tetragonal GaAl$_{2}$BaSi (No. 107) was studied in r²SCAN (remark: doubtful: the cell and its end members may not have kept one structure), where its energy of mixing from BaGa3Si and BaAl3Si in the I4mm structure equals -26.63 meV/atom.